When Zn incorporated on the Al sublattice (site 1 of 3) in monoclinic GaAl3N2As2 (space group Pm) (site fraction 1/12) is calculated with MACE-MPA-0 (machine-learned potential), the substitution energy is 1.2 eV. When monoclinic La2CrO6(001) surface (space group C2/c) (12.0 Å thick layer) is calculated with optB88-vdW, the electron affinity is 3.2 eV. We ran r²SCAN+rVV10 on Bi incorporated on the As sublattice (next to 6 Nb) in hexagonal TaNbCAs (space group P-6m2) (site fraction 1/8) and found that its substitution energy is 2.5 eV. We ran DFT-HSE06 on As substituting for S (next to 4 Ge and 2 Sn) in SnGe2STe2 (space group Pm) (1 in 4) (remark: doubtful: the cells may differ in a second way, such as a distortion that only some of them made, so their differences needn't come from the stated change) and found that its calculated widest gap near the Fermi level is 0.462 eV. We ran BEEF-vdW on orthorhombic MgHf2In3(100) surface (space group Cmmm) (8.3 Å thick layer) and found that its calculated band gap is 0.0 eV. When the (010) surface of ZnAl3 (space group C2/m) (7.0 Å film) is calculated with vdW-DF3-opt1, the calculated band gap is 0.0 eV. We ran DFT-r2SCAN on tetragonal Cs2TeI4(101) surface (space group I4/mmm) (6.4 Å thick layer) and found that its electron affinity is 3.2 eV. When MnFeRh4Al2 (space group P4/mmm) is calculated with DFT (LDA), the density of states within about 0.4 eV of the Fermi level is 0.682 states/eV per atom, the spin polarisation near the Fermi level is -24.47 % and the largest spin moment on one atom is 3.489 μB. When tetragonal Hf5TiSi4 (space group P4/m) is calculated with DFT (LDA) (remark: doubtful: it includes the strain energy of another functional's geometry), the energy of mixing from Hf3Si2 and Ti3Si2 in the P4/mbm structure is 4.843 meV/atom. We ran HSE12 on the (110) surface of Ti2Fe (space group I4/mmm) (8.3 Å film) (remark: doubtful: it includes the strain energy of another functional's geometry) and found that its surface energy is 2.4 J/m2. When Zr incorporated on the Hf sublattice in hexagonal Hf2NiAl3 (space group P6_3/mmc) (site fraction 1/12) is calculated with DFT-PBEsol, the density of states within about 0.4 eV of the Fermi level is 0.835 states/eV per atom. When Hf incorporated on the Ti sublattice in tetragonal TiTa2Sb (space group P4_2/mmc) (site fraction 1/8) is calculated with DFT-r2SCAN, the lattice constant a is 5.302 Å, the lattice constant c is 5.200 Å, the mean distance from the doped site to its 2 nearest neighbours is 2.667 Å and the change in volume per atom is 0.698 %.